We ran HSE06 hybrid DFT on Pb2ZrSnO6 [Pmm2] and found that its theoretical direct band gap is 3.715 eV.